According to DFT-PBEsol, NbNi2 (Immm) has a density of states within about 0.2 eV of the Fermi energy of 0.730 states/eV per atom, an average Fermi velocity of 3.954 10⁵ m/s, a Hill shear modulus of 68.19 GPa, a Hill Young's modulus E_H of 185.4 GPa, a Poisson's ratio from the Hill-averaged bulk and shear moduli of 0.359 and a speed of sound (longitudinal, polycrystalline) of 5.804 km s⁻¹. At the BEEF-vdW level, TaZnIn2 (P4/mmm) shows a density of states within about 0.2 eV of the Fermi energy of 0.679 states/eV per atom and an average Fermi velocity of 4.821 10⁵ m/s.